Formula & Space group & System & Theory & Remark & Result \\
\hline
rutile iridium dioxide & - & +1% uniaxial strain along [100] & HSE & - & N(E) within ~0.2 eV of E_F 0.376 states/eV per atom; E(ε) − E(0) 0.420 meV per atom; uniaxial normal stress (compression negative) 1.299 GPa \\
L12 Cu₃Pd & Pm3̄m & - & BEEF-vdW & doubtful: it includes the strain energy of another functional's geometry & formation enthalpy -0.08 eV per atom \\
rhombohedral CdGa₄Sb₄Se & R3m & - & LDA & doubtful: it includes the strain energy of another functional's geometry & formation enthalpy -0.19 eV per atom \\
tetragonal Br₅ClNa₂Ru & I4mm & - & r²SCAN & - & formation enthalpy -1.10 eV per atom \\